First-principles data

GLLB-SC predicts that tetragonal SrGeN$_2$ [No. 122] has a mean electron effective mass of 0.33 electron masses.
rev-vdW-DF2 predicts that triclinic CaMgP$_2$Te$_5$Se [No. 1] has a mean electron effective mass of 0.66 electron masses.
PBEsol gives triclinic Cd$_8$O$_2$Se$_5$S [No. 1] (remark: doubtful: the gap is so narrow that the bands may be inverted) a mean electron effective mass of 0.04 electron masses.
r2SCAN gives monoclinic Bi$_2$YInO$_6$ [No. 7] a mean electron effective mass of 1.25 electron masses.
PBEsol gives CsLiTeBr4Cl2 [C2] (remark: doubtful) a mean electron effective mass of 1.46 electron masses.
PBEsol predicts that trigonal Li$_2$PbF$_6$ [No. 162] has a mean electron effective mass of 0.84 electron masses.
PBEsol gives trigonal Ba$_3$AsPO$_2$Se$_6$ [No. 156] (remark: doubtful) a mean electron effective mass of 0.28 electron masses.
N12 gives monoclinic Li$_4$SiGeS$_6$ [No. 8] a mean electron effective mass of 0.51 electron masses.
r2SCAN gives tetragonal YZnSbO [No. 129] a mean electron effective mass of 0.89 electron masses.
rVV10 predicts that monoclinic AlGaS$_2$F$_2$ [No. 6] has a mean electron effective mass of 0.30 electron masses.
HSE06 gives rhombohedral Ga$_6$NP$_4$As [No. 146] a mean electron effective mass of 0.13 electron masses.
r²SCAN+D3(BJ) predicts that a two-dimensional crystal of orthorhombic Sn$_3$ZnO$_4$ [No. 38] (1 layer thick) (remark: doubtful) has a mean electron effective mass of 0.92 electron masses.
r2SCAN predicts that monoclinic MgBe$_3$Ge$_4$P$_8$ [No. 5] has a mean electron effective mass of 0.56 electron masses.
r2SCAN gives Au₂Cu₂Rb₃KCl₄Br₈ [#115] a mean electron effective mass of 0.23 electron masses.
r²SCAN+rVV10 predicts that a sheet of Sn2O3 [R-3] (2 layers) has a mean electron effective mass of 0.82 electron masses.
HISS+SOC predicts that trigonal YHBrI [No. 164] (remark: doubtful: differences from other cells or methods may come from unequal k-meshes, smearings or other settings) has a mean electron effective mass of 0.82 electron masses.
r²SCAN+D3(BJ) predicts that orthorhombic Cs$_2$SnBrI$_3$ [No. 71] has a mean electron effective mass of 0.15 electron masses.
PBEsol predicts that chalcopyrite AgInS$_2$ [No. 122] (remark: doubtful: the gap is so narrow that the bands may be inverted) has a mean electron effective mass of 0.06 electron masses.
TPSS gives HRhS2 [Pmn21] a mean electron effective mass of 0.34 electron masses.
HSE06 gives orthorhombic In$_2$Ga$_3$AsSb$_4$ [No. 44] a mean electron effective mass of 0.02 electron masses.
PBEsol+D3 predicts that ZnSiO3 [Amm2] has a mean electron effective mass of 0.41 electron masses.
LDA predicts that a sheet of SbAt3 [R-3] (3 layers) has a mean electron effective mass of 0.18 electron masses.
PBEsol gives monoclinic GaAl$_2$P$_2$Sb [No. 8] a mean electron effective mass of 0.34 electron masses.
LDA predicts that cubic LiLuNiGe [No. 216] has a mean electron effective mass of 0.55 electron masses.